When the (10-11) facet of hexagonal SrO (strontium monoxide) [No. 194] (14.9 Å thick film) is calculated with rVV10, the E_vac − E_CBM is 3.09 eV. In experiments on SrO (Fm-3m), the electron affinity is 1 eV. We ran DFT (LDA) on the hexagonal AsSe3Ti3 (10-10) surface [No. 176] (8.5 Å thick film) (remark: doubtful: it includes the strain energy of another functional's geometry) and found that its surface energy per unit area is 1.14 J/m2. We ran DFT (r2SCAN) on a neutral O vacancy (site 1 of 3) in Mn4SnO8 [C2/m] (26-atom cell) (remark: not the ground state) and found that its total magnetic moment per cell is 32 Bohr magnetons and its maximum site-projected spin moment is 3.506 Bohr magnetons. We ran DFT (r2SCAN) on the point defect O_N in rhombohedral La3NZn [No. 167] (1 out of 6) and found that its unit-cell parameter a is 7.114 Å, its length of lattice vector c is 17.63 Å, its mean dopant-site bond length (CN = 6) is 2.591 Å and its atomic volume change ΔΩ/Ω0 is -0.380 %. We ran DFT-PBEsol on the tetragonal Cu4P2Y (001) surface [No. 136] (3.7 Å thick film) and found that its density of states N(E) averaged over approximately EF ± 0.2 eV is 0.464 states/eV per atom. We ran MS-PBEl on a neutral Mo vacancy in BaMo6Te8 [R-3] (30-atom cell) (remark: doubtful: the average over energy may be far from the value at the Fermi level itself, and can even change the other way) and found that its density of states N(E) averaged over approximately EF ± 0.4 eV is 0.371 states/eV per atom. When tetragonal IrMnTi4 [No. 123] is calculated with MACE-MPA-0 (machine-learned potential), the incompressibility is 169 GPa. When the point defect Se_Cu^× (next to 1 Cu, 2 S, 2 Se and 2 Zr) in triclinic Cu2SSeTeZr [No. 2] (24-atom cell, chemical potentials of the pure elements) is calculated with DFT (LDA) (remark: doubtful: it includes the strain energy of another functional's geometry), the formation enthalpy is 1.27 eV. When the point defect V_N^× (next to 6 Hf) in monoclinic Hf4In2N7Sc [No. 12] (cell size N_atoms = 28) is calculated with DFT (r2SCAN), the density of states N(E) averaged over approximately EF ± 0.4 eV is 0.266 states/eV per atom. When an ultrathin sheet of alpha-anhydrous magnesium chloride (4L) is calculated with rSCAN, the electron band mass is 0.37 mₑ. When the point defect Na_Ge in C11b molybdenum digermanide (1 out of 18) is calculated with hybrid DFT (HSE06), the substitution energy E_sub is 2.69 eV. When cubic AgCuSn [No. 216] is calculated with DFT (r2SCAN), the average volume per atom is 19.1 Å^3/atom. When Sr2Rh [Fm-3m] is calculated with DFT (r2SCAN), the formation enthalpy is -0.12 eV/atom. When the trigonal Al2O6W (11-20) surface [No. 162] (9.5 Å thick film) is calculated with sX-LDA, the VBM depth below vacuum is 8.95 eV. We ran hybrid DFT (HSE06) on the point defect Si_N (site 1 of 4) in monoclinic HfN4O6Ti5 [No. 8] (1 out of 12) (remark: doubtful) and found that its theoretical maximum bandgap in the neighbourhood of the Fermi energy is 1.323 eV. We ran mBEEF on the trigonal AgSe2Y (11-20) surface [No. 164] (4.0 Å thick film) and found that its E_vac − E_CBM is 3.82 eV. When the point defect Zn_Ga^× in monoclinic Ag3GaMgZn [No. 11] (cell size N_atoms = 36) is calculated with DFT (r2SCAN), the density of states N(E) averaged over approximately EF ± 0.4 eV is 0.259 states/eV per atom. When Zr substituting for Nb in CaNb2Ru3 [P4/mmm] (1 in 8) is calculated with DFT-PBEsol, the substitution energy E_sub is -0.67 eV. We ran hybrid DFT (HSE06) on the point defect Pb_Na in rhombohedral As2Cs3Na3 [No. 166] (1 out of 12) (remark: doubtful: the cell's symmetry or starting geometry may have kept it from a lower structure) and found that its total magnetic moment per cell is 3 Bohr magnetons and its maximum site-projected spin moment is 0.421 Bohr magnetons. When the point defect P_Te in triclinic Hf3Te [No. 1] (1 out of 8) is calculated with DFT (r2SCAN), the density of states N(E) averaged over approximately EF ± 0.4 eV is 0.610 states/eV per atom. When the point defect Li_Cu in 2H-copper aluminum dioxide [No. 194] (1 out of 8) is calculated with hybrid DFT (HSE06), the theoretical maximum bandgap in the neighbourhood of the Fermi energy is 3.494 eV and the theoretical E_gap (HOMO-LUMO) is 3.494 eV. When the point defect Mn_Co in rhombohedral AlCoCu6 [No. 166] (1 out of 4) is calculated with PBEsol+DMFT, the largest persistent d-electron local moment in the paramagnet is 3.491 Bohr magnetons and the maximum equal-time d-shell moment is 3.623 Bohr magnetons. We ran hybrid DFT (HSE06) on CaRuO3 [P6322] and found that its stiffness matrix element C33 is 413.3 GPa, its stiffness matrix element C44 is 55.23 GPa, its Poisson's ratio (Hill) is 0.296, its longitudinal sound velocity vl (polycrystalline) is 6.420 km s⁻¹, its vt (polycrystal) is 3.455 km s⁻¹ and its Debye characteristic temperature from elastic data is 485.4 K. Experiment gives CaRuO3 (Pnma) a Debye temperature of 370 K (calorimetric, from low-temperature T^3 term, 3 to 10 K). When the point defect Cd_Bi (5-fold site) in orthorhombic Ba2Bi3Pd4Sr [No. 21] (1 out of 9) is calculated with rev-vdW-DF2, the density of states N(E) averaged over approximately EF ± 0.4 eV is 0.465 states/eV per atom. We ran MACE-MPA-0 (machine-learned potential) on orthorhombic S8Ti3V [No. 71] and found that its formation enthalpy is -1.04 eV/atom. When As substituting for Ge in LiNbO3-type ZnGeO3 [R3c] (1 in 8) is calculated with DFT (r2SCAN), the unit-cell parameter a is 5.033 Å, the length of lattice vector c is 13.17 Å, the mean dopant-site bond length (CN = 6) is 1.981 Å and the atomic volume change ΔΩ/Ω0 is 1.625 %. We ran HSE03 on hexagonal Al3CuMoNb [No. 186] and found that its theoretical energy gap is 0.00 eV. We ran hybrid DFT (HSE06) on the tetragonal TaTi (100) surface [No. 129] (8.2 Å thick film) and found that its density of states N(E) averaged over approximately EF ± 0.2 eV is 0.932 states/eV per atom. When the point defect V_Si^× (site 13 of 13) in monoclinic GeSi13 [No. 8] (cell size N_atoms = 28) is calculated with TPSS, the theoretical E_gap (HOMO-LUMO) is 0.000 eV. When tetragonal Mn2Nb3Ru6Ta [No. 107] is calculated with MS-PBEl (remark: doubtful: it includes the strain energy of another functional's geometry), the excess enthalpy over a mechanical mixture of P4/mmm Ta2MnRu3 and P4/mmm Nb2MnRu3 is -0.380 meV per atom. We ran DFT (r2SCAN) on orthorhombic CdS3Zn2 [No. 36] and found that its unit-cell parameter a is 11.77 Å, its cell parameter along the b axis is 6.799 Å, its length of lattice vector c is 6.397 Å, its mass density is 4.403 g/cc, its mean nearest-neighbour (NN) spacing is 2.370 Å and its minimum interatomic distance is 2.335 Å. When the point defect Sn_Mg^× (5-fold site) in tetragonal Mg2Sn2Sr [No. 129] (cell size N_atoms = 30) is calculated with DFT-PBEsol, the density of states N(E) averaged over approximately EF ± 0.4 eV is 0.255 states/eV per atom.